DFT results

InTe (indium(II) telluride) (P6_3/mmc), -1.2% biaxial strain parallel to (0001) by PET-OMAD-S+D3(BJ) (machine-learned potential) → minimum optical phonon frequency ω_min at the Γ point (imaginary modes negative) 19.38 cm⁻¹
Hf2TiSnS8 (Cm), +3% biaxial strain parallel to (100) by PBE+D3(BJ) → strain energy per atom 17.39 meV/atom, average in-plane stress (σxx + σyy)/2 (tensile > 0) 4.293 GPa
AgBeN (P2_1/c) by PBEsol → cell volume per atom 11 Å³ per atom
AlBN2 (P3m1) by rev-vdW-DF2 → cell volume per atom 8 Å³ per atom
ScSi2TaO8 (I-4m2) by PBE → lattice parameter along the a axis 6.556 Å, lattice constant c 5.969 Å, theoretical density 5.308 g/cm^3, average distance from each atom to its closest neighbor 1.720 Å
CaMgNH (I4_1md), +0.75% biaxial strain parallel to (100) by PBE → strain energy per atom 0.668 meV/atom, average in-plane stress (σxx + σyy)/2 (tensile > 0) 1.041 GPa
TlNiGaF6 (P-31c) by PBE+U → cell volume per atom 14 Å³ per atom
LiInTe2 (lithium indium ditelluride) (P-4m2) by HSEsol → calculated band gap 1.4 eV; vs expt.: LiInTe2 (tetragonal, I-42d): band gap = 1.5 eV (direct)
Ge3Si3N8 (R3), +2.25% biaxial strain parallel to (0001) by GLLB-SC → calculated band gap 3.7 eV
rock-salt SnTe (Fm-3m), +1.5% biaxial strain in the (001) plane by PBE (remark: doubtful: the gap is so narrow that the bands may be crossed or inverted) → calculated min. direct gap 0.083 eV; vs expt.: unstrained SnTe (NaCl type, Fm-3m): band gap = 0.3 eV
VMoH (Cm) by PET-OMat-S (machine-learned potential) → modulus of rigidity (Hill average) 64.60 GPa, VRH Young's modulus 175.6 GPa, νH 0.359, polycrystalline longitudinal sound velocity 6.161 km s⁻¹, polycrystalline shear wave velocity 2.890 km s⁻¹, elastic Debye temperature θD 441.1 K
Zr2GeSiO8 (P-4m2), +3% biaxial strain in the (100) plane by LDA → strain energy per atom 14.11 meV/atom, average in-plane stress (σxx + σyy)/2 (tensile > 0) 3.260 GPa